Crystal; Space group; Method; Remark; Result
AgCuFeF6; C2/c; DFT-HSE06; -; "max. abs. magnetic moment per Fe atom (within atomic spheres) 4.07 Bohr magnetons; max. abs. magnetic moment per Cu atom (within atomic spheres) 0.82 Bohr magnetons; max. abs. magnetic moment per F atom (within atomic spheres) 0.12 Bohr magnetons"
CaLaNiAu; Amm2; DFT-r2SCAN; -; ΔHf -0.52 eV per atom
Cs3Pm2DySe6; C2/m; r2SCAN+rVV10 shifted to the HSE06 gap; 4f levels left out; "optical absorption edge at 1 μm⁻¹ (direct transitions only) 3.18 eV; computed optical absorption onset relative to Eg 0.63 eV; optical absorption edge at 10 μm⁻¹ (direct transitions only) 3.29 eV; direct optical absorption coefficient α at λ = 589 nm 0.00 per μm; ideal solar cell efficiency for a 0.5 μm thick absorber with direct absorption only 2.4 %"
Eu2ScNbO7; Imma; DFT-r2SCAN; -; computed band gap Eg 0.20 eV
PbErCuS3; Cmcm; r2SCAN shifted to the HSE06 gap; 4f levels left out; "computed optical absorption onset relative to Eg 0.27 eV; optical absorption edge at 10 μm⁻¹ (direct transitions only) 3.23 eV; direct optical absorption coefficient α at λ = 589 nm 0.00 per μm; ideal solar cell efficiency for a 0.5 μm thick absorber with direct absorption only 8.2 %"
AcGaIO6; P312; DFT-HSE06; -; computed direct band gap 3.30 eV
SrNi2RuGa4; R-3m; DFT-r2SCAN; -; (ρλ)_max (worst transport axis) 75.4 ×10⁻¹⁶ Ω m²
YPd2Pt; P4/mmm; DFT-r2SCAN; -; ΔHf -0.95 eV per atom